Relaxed structures from a DFT study of As on Si's site next to interstitial H in SiC (P63mc)

They can include metastable forms and reference structures, such as a clean host or a free molecule. Learned potentials proposed many of the starting structures, and made any amorphous part.

A periodic cell (AsC80HSi79, charge +1, net moment 1 μB), relaxed in HSE06:
161
Lattice="-6.1558 10.6622 0 7.6948 -2.6655 -10.0772 -12.3116 -5.3311 0" pbc="T T T"
Si -0.009 -5.304 -10.075
Si -6.178 -0.02 -10.072
Si -3.056 -0.019 -10.072
Si -7.726 2.652 -10.073
As -4.617 2.666 -10.074
Si -1.508 2.653 -10.072
Si -3.068 5.359 -10.075
H -4.616 4.629 -9.369
C -6.156 -5.33 -8.19
C -3.082 -5.332 -8.19
C -7.695 -2.667 -8.19
C -4.617 -2.666 -8.19
C -1.541 -2.664 -8.191
C 1.539 -2.664 -8.189
C 4.619 -2.662 -8.19
C -9.233 -0.001 -8.19
C -6.157 -0.003 -8.19
C -3.076 -0.002 -8.189
C 0 0 -8.19
C 3.078 0 -8.19
C -10.773 2.665 -8.19
C -7.696 2.664 -8.19
C -1.538 2.665 -8.188
C 1.54 2.665 -8.19
C -6.178 5.343 -8.172
C -3.056 5.344 -8.171
C 0.004 5.331 -8.19
C -4.617 2.65 -8.142
Si -4.621 -6.22 -7.56
Si -6.156 -3.555 -7.56
Si -3.078 -3.555 -7.559
Si -0.003 -3.54 -7.551
Si -7.7 -0.894 -7.558
Si -4.617 -0.893 -7.557
Si -1.534 -0.891 -7.556
Si 1.54 -0.886 -7.558
Si 4.618 -0.886 -7.56
Si -9.24 1.773 -7.557
Si 0.007 1.774 -7.555
Si 3.078 1.776 -7.56
Si -7.708 4.442 -7.552
Si 1.541 4.441 -7.558
Si -3.074 7.123 -7.551
Si 0 7.108 -7.558
Si -6.18 1.759 -7.541
Si -3.053 1.76 -7.539
Si -1.525 4.442 -7.55
Si -4.616 4.464 -7.537
C -7.695 -6.22 -5.664
C -9.234 -3.554 -5.665
C -6.156 -3.554 -5.664
C -3.077 -3.555 -5.665
C -10.772 -0.889 -5.664
C -7.694 -0.888 -5.665
C -4.616 -0.888 -5.665
C -1.539 -0.889 -5.664
C 1.537 -0.889 -5.665
C -12.312 1.776 -5.664
C -9.233 1.776 -5.664
C -6.156 1.777 -5.659
C -3.077 1.777 -5.658
C 0 1.776 -5.663
C -10.773 4.442 -5.664
C -7.695 4.44 -5.662
C -4.616 4.442 -5.653
C -1.537 4.441 -5.66
C -6.155 7.109 -5.66
C -3.079 7.109 -5.66
Si -6.156 -5.332 -5.048
Si -7.696 -2.665 -5.047
Si -4.615 -2.665 -5.047
Si -1.539 -2.665 -5.04
Si -12.309 0 -5.04
Si -9.234 -0.001 -5.042
Si -6.156 -0.003 -5.041
Si -3.077 -0.003 -5.037
Si 0 0 -5.04
Si 3.075 -0.001 -5.047
Si -10.772 2.664 -5.045
Si -7.698 2.665 -5.036
Si -4.616 2.664 -5.033
Si -1.535 2.666 -5.035
Si 1.539 2.665 -5.041
Si -9.233 5.33 -5.046
Si -6.158 5.333 -5.036
Si -3.074 5.332 -5.036
Si -4.617 7.998 -5.038
Si -1.539 7.996 -5.044
C -9.239 -5.333 -3.157
C -10.774 -2.666 -3.152
C -7.696 -2.664 -3.155
C -4.615 -2.663 -3.155
C -12.311 -0.001 -3.151
C -9.233 0 -3.152
C -6.156 0.003 -3.155
C -3.078 0 -3.151
C -0.001 -0.001 -3.151
C -13.852 2.663 -3.153
C -10.77 2.663 -3.154
C -9.229 5.329 -3.156
C -7.694 7.997 -3.151
C -7.694 2.665 -3.15
C -4.617 2.665 -3.149
C -1.539 2.665 -3.149
C -12.312 5.33 -3.146
C -6.155 5.331 -3.15
C -3.077 5.331 -3.15
C -4.617 7.996 -3.15
Si -7.705 -4.441 -2.555
Si -10.763 6.222 -2.554
Si -10.777 -4.442 -2.525
Si -12.312 -1.778 -2.52
Si -9.238 -1.775 -2.526
Si -6.156 -1.773 -2.535
Si -3.074 -1.774 -2.524
Si -13.85 0.885 -2.523
Si -10.772 0.885 -2.524
Si -7.695 0.888 -2.522
Si -4.616 0.889 -2.52
Si -1.539 0.889 -2.52
Si -12.311 3.544 -2.549
Si -15.392 3.552 -2.525
Si -9.231 3.552 -2.524
Si -6.155 3.554 -2.519
Si -3.077 3.553 -2.519
Si -7.691 6.221 -2.523
Si -4.616 6.219 -2.52
Si -6.156 8.886 -2.521
C -10.776 -4.441 -0.628
C -12.313 -1.777 -0.626
C -9.242 -1.775 -0.63
C -6.156 -1.754 -0.644
C -13.85 0.885 -0.627
C -10.774 0.886 -0.628
C -7.696 0.89 -0.626
C -4.615 0.891 -0.625
C -1.539 0.89 -0.626
C -12.312 3.519 -0.637
C -15.391 3.551 -0.627
C -9.232 3.552 -0.626
C -6.155 3.554 -0.625
C -3.078 3.554 -0.625
C -13.89 6.228 -0.646
C -10.734 6.228 -0.646
C -7.691 6.221 -0.627
C -4.616 6.218 -0.626
C -9.225 8.888 -0.629
C -6.155 8.885 -0.626
Si -10.779 -2.665 -0.001
Si -12.312 -0.004 -0.001
Si -9.233 0.001 -0.002
Si -6.155 0.016 0
Si -3.076 0.005 -0.001
Si -0.005 -0.001 -0.001
Si -7.689 2.664 0
Si -4.615 2.667 -0.001
Si -1.54 2.666 -0.002
Si -6.151 5.329 -0.001
Si -3.08 5.327 -0.001
Si -7.69 7.998 0
Si -4.622 7.992 -0.001
